Hg3(BH4)2Te2 [C2]
functional: DFT-HSE06
calculated minimum direct energy gap: 3.28 eV

Au3GaO4 [Cmmm]
functional: DFT-HSE06
calculated minimum direct energy gap: 0.78 eV

Cr22CoCd7S40 [Cm]
functional: DFT-HSE06
calculated minimum direct energy gap: 1.01 eV

TcWNa2O6 [P2_1/c]
functional: DFT-HSE06
calculated minimum direct energy gap: 1.52 eV
density ρ: 6.28 g/cm^3
E_compound − E_competing phases: 35 meV/atom

NiCu3O4 [P-1]
functional: r²SCAN+U
calculated minimum direct energy gap: 0.47 eV

V2RuO6 [P2_1]
functional: r²SCAN+U
calculated minimum direct energy gap: 0.27 eV

Mn2Zn3Cd3CuLu2Tl3S13 [Cm]
functional: DFT-HSE06
calculated minimum direct energy gap: 1.17 eV

MnCs4As2S8 [P-1]
functional: DFT-HSE06
calculated minimum direct energy gap: 3.01 eV
density ρ: 3.30 g/cm^3
E_compound − E_competing phases: -15 meV/atom

orthorhombic perovskite TiCaO3
functional: DFT-r2SCAN
calculated minimum direct energy gap: 2.83 eV
experiment: smallest direct gap = 3.5 eV (orthorhombic perovskite, Gamma-Gamma, approximate)

VPtSbS6 [P312]
functional: r²SCAN+rVV10
calculated minimum direct energy gap: 0.29 eV

half-Heusler NiYSb
functional: HSEsol
calculated minimum direct energy gap: 1.57 eV
calculated band gap in the presence of spin-orbit coupling: 0.39 eV
density ρ: 7.31 g/cm^3
E_compound − E_competing phases: -165 meV/atom

CrAl2O5 [Cmcm]
functional: DFT-HSE06
calculated minimum direct energy gap: 2.70 eV
density ρ: 3.95 g/cm^3
E_compound − E_competing phases: 56 meV/atom

V2RuO7 [I-42d]
functional: r²SCAN+rVV10
calculated minimum direct energy gap: 0.53 eV

ilmenite-type MgSiO3
functional: DFT-HSE06
calculated minimum direct energy gap: 8.27 eV
experiment: MgSiO3 (enstatite, Pbca): band gap = 8.8 eV (300 K, normal-incidence specular reflectance)

AgTlS2 [P2/c]
functional: DFT-HSE06
calculated minimum direct energy gap: 1.84 eV
calculated band gap in the presence of spin-orbit coupling: 1.38 eV
experiment: AgTlS2 (phase not stated): band gap = 1.1 eV

RuSr2O5 [C2/c]
functional: DFT-r2SCAN
calculated minimum direct energy gap: 0.27 eV

IrScBiO6 [P-6c2]
functional: r²SCAN+rVV10
calculated minimum direct energy gap: 0.32 eV

Fe3GaO6 [Pna21]
functional: DFT-HSE06
calculated minimum direct energy gap: 3.53 eV
density ρ: 5.27 g/cm^3
E_compound − E_competing phases: 31 meV/atom

Ir2CeBa4O12 [R-3m]
functional: DFT-HSE06
calculated minimum direct energy gap: 2.14 eV

Bi2Ba4O [I4mm]
functional: DFT-HSE06
calculated minimum direct energy gap: 1.07 eV

ReMo2Ba4O12 [R-3m]
functional: r²SCAN+U
calculated minimum direct energy gap: 0.63 eV

Be7C2N2 [Fd-3m]
functional: DFT-HSE06
calculated minimum direct energy gap: 2.31 eV

TiGaSc2O6 [Pna2_1]
functional: DFT-HSE06
calculated minimum direct energy gap: 2.63 eV
density ρ: 4.35 g/cm^3

VCrO4 [P4_1]
functional: r²SCAN+U
calculated minimum direct energy gap: 0.91 eV